Simulation summary

DFT-r2SCAN run on triclinic Cu₂InAlSSe₃ [P1] finished: a = 5.623 Å, b-axis length = 5.625 Å, c-axis length = 6.854 Å
DFT-r2SCAN run on trigonal ScAuGa [P31m] finished: a = 7.291 Å, c-axis length = 3.557 Å
DFT-HSE06 run on chalcopyrite CdSiAs2 [I-42d], Pd substituting for Cd, 1 in 10 finished: a = 5.927 Å, c-axis length = 10.78 Å, average distance from the dopant site to its 4 nearest neighbors = 2.477 Å, change in cell volume per atom = -1.373 %
DFT-r2SCAN run on monoclinic Ga₂STe₂ [Cm] finished: a = 7.183 Å, b-axis length = 12.02 Å, c-axis length = 4.133 Å, theoretical density = 4.858 g/cc, average distance from each atom to its closest neighbor = 2.395 Å, mean separation ⟨d⟩ between sulfur and its 2 closest neighbors = 2.229 Å
DFT-r2SCAN run on cubic cadmium selenide [Fm3̄m], Li_Cd, 6.25% Li-doped finished: a = 5.682 Å, average distance from the dopant site to its 6 nearest neighbors = 2.873 Å, change in cell volume per atom = -0.740 %
DFT-HSE06 run on orthorhombic tantalum pentoxide [Pmmn], Sb_Ta, 12.5% Sb-doped finished: a = 3.841 Å, b-axis length = 13.00 Å, c-axis length = 3.842 Å, average distance from the dopant site to its 6 nearest neighbors = 1.974 Å, change in cell volume per atom = -0.467 %
DFT-HSE06 run on rhombohedral lithium chromate [R3̄], F_O (site 3 of 4), substituted fraction x = 1/24 finished: a = 13.98 Å, c-axis length = 9.346 Å, ⟨d_NN⟩ at the dopant site = 1.829 Å, change in cell volume per atom = 0.352 %
DFT-r2SCAN run on rhombohedral Rb₂AgCrCl₆ [R3̄], Br_Cl, substituted fraction x = 1/18 finished: a = 7.185 Å, c-axis length = 17.50 Å, average distance from the dopant site to its 2 nearest neighbors = 2.651 Å, change in cell volume per atom = 0.972 %
DFT-r2SCAN run on orthorhombic WTiV₂O₈ [Cmmm] finished: a = 6.495 Å, b-axis length = 6.594 Å, c-axis length = 5.873 Å
HSE06+D3 run on WMoS3Se [Pmc21] finished: a = 3.172 Å, b-axis length = 5.488 Å, c-axis length = 12.72 Å, theoretical density = 6.822 g/cc, average distance from each atom to its closest neighbor = 2.403 Å, mean interlayer distance = 6.362 Å
DFT-r2SCAN run on Ba4TaRu3O12 [R-3m] finished: a = 5.770 Å, c-axis length = 28.60 Å
DFT-r2SCAN run on BaAgAlSn2 [C2] finished: a = 6.809 Å, b-axis length = 11.66 Å, c-axis length = 4.822 Å, theoretical density = 6.254 g/cc, average distance from each atom to its closest neighbor = 2.929 Å, mean separation ⟨d⟩ between tin and its 4 closest neighbors = 2.885 Å
DFT-r2SCAN run on orthorhombic HgZn₃Te₄ [Pmm2] finished: a = 4.396 Å, b-axis length = 8.811 Å, c-axis length = 6.227 Å
DFT-r2SCAN run on orthorhombic barium triselenide [Cmcm], As_Se (5-fold site), substituted fraction x = 1/24 finished: a = 8.410 Å, b-axis length = 10.82 Å, c-axis length = 6.044 Å, ⟨d_NN⟩ at the dopant site = 2.324 Å, change in cell volume per atom = 0.208 %
DFT-r2SCAN run on hexagonal Sc₁₀Ga₃Sb₃ [P6̄2m] finished: a = 8.205 Å, c-axis length = 6.008 Å
DFT-r2SCAN run on orthorhombic MgZnRhO₄ [Imma], In_Zn, substituted fraction x = 1/4 finished: a = 5.939 Å, b-axis length = 6.119 Å, c-axis length = 8.442 Å, average distance from the dopant site to its 4 nearest neighbors = 2.047 Å, change in cell volume per atom = 2.047 %
DFT-r2SCAN run on tetragonal CaIr₂Sn₂ [P4/nmm] finished: a = 4.400 Å, c-axis length = 11.06 Å
DFT-r2SCAN run on monoclinic Zr₂Ta₄C₅Si [Pm] finished: a = 5.624 Å, b-axis length = 3.209 Å, c-axis length = 8.642 Å
DFT-PBEsol run on tetragonal Y₂Co₂Zn [P4/mbm] finished: a = 6.687 Å, c-axis length = 3.949 Å
DFT-r2SCAN run on cubic VRh₃ [Pm3̄m], Zr_V, substituted fraction x = 1/8 finished: a = 3.799 Å, average distance from the dopant site to its 12 nearest neighbors = 2.754 Å, change in cell volume per atom = 1.617 %
DFT-r2SCAN run on Mg4PtSn [R-3m] finished: a = 4.591 Å, c-axis length = 22.65 Å
DFT-r2SCAN run on chalcopyrite silver aluminum telluride, Y_Ag, substituted fraction x = 1/10 finished: a = 6.430 Å, c-axis length = 12.14 Å, average distance from the dopant site to its 4 nearest neighbors = 2.973 Å, change in cell volume per atom = 2.071 %
DFT-PBEsol run on orthorhombic potassium hydrosulfide [Pmc2₁] finished: a = 8.451 Å, b-axis length = 4.666 Å, c-axis length = 9.320 Å, theoretical density = 1.304 g/cc, average distance from each atom to its closest neighbor = 1.954 Å, mean separation ⟨d⟩ between potassium and its 8 closest neighbors = 3.322 Å; vs observed: KHS (B22, R-3m): density = 1.71 g/cm³
DFT-r2SCAN run on rhombohedral Pb₃CdSnS₅ [R3m] finished: a = 4.127 Å, c-axis length = 50.61 Å, theoretical density = 6.761 g/cc, average distance from each atom to its closest neighbor = 2.893 Å, minimum atomic pair distance r_min = 2.785 Å
DFT-HSE06 run on ZnWO4 [P2/c], Si substituting for O (3-fold site), 1 in 16 finished: a = 4.630 Å, b-axis length = 5.883 Å, c-axis length = 5.150 Å, average distance from the dopant site to its 3 nearest neighbors = 2.187 Å, change in cell volume per atom = 5.712 %
DFT-r2SCAN run on trigonal La₃NiAl₅ [P31m], Si_Al (9-fold site), substituted fraction x = 1/15 finished: a = 7.254 Å, c-axis length = 4.495 Å, average distance from the dopant site to its 9 nearest neighbors = 3.050 Å, change in cell volume per atom = -0.781 %
DFT-PBEsol run on monoclinic YAuBi₂ [C2/m], Pt_Au, substituted fraction x = 1/8 finished: a = 6.560 Å, b-axis length = 6.558 Å, c-axis length = 9.954 Å, average distance from the dopant site to its 12 nearest neighbors = 3.111 Å, change in cell volume per atom = -0.288 %
DFT-PBEsol run on V4SbSe8 [I-4m2] finished: a = 7.225 Å, c-axis length = 10.22 Å
DFT-r2SCAN run on monoclinic TiRu₆Al₅ [C2/m], In_Al (site 1 of 3), substituted fraction x = 1/15 finished: a = 4.265 Å, b-axis length = 12.75 Å, c-axis length = 6.022 Å, average distance from the dopant site to its 8 nearest neighbors = 2.666 Å, change in cell volume per atom = 1.391 %
DFT-PBEsol run on RuTlOCl₄, S_Cl in a sheet, substituted fraction x = 1/16 finished: a = 3.646 Å, b-axis length = 6.954 Å, distance between the outermost atomic planes = 3.620 Å, ⟨d_NN⟩ at the dopant site = 2.246 Å, ΔA_atom/A_atom = -1.418 %
DFT-r2SCAN run on cubic V₃Mo [Fm3̄m], W_Mo, substituted fraction x = 1/8 finished: a = 6.041 Å, average distance from the dopant site to its 8 nearest neighbors = 2.624 Å, change in cell volume per atom = 0.089 %
DFT-r2SCAN run on Co3Si [P63/mmc], Ru substituting for Co, 1 in 18 finished: a = 4.920 Å, c-axis length = 3.932 Å, average distance from the dopant site to its 12 nearest neighbors = 2.489 Å, change in cell volume per atom = 1.973 %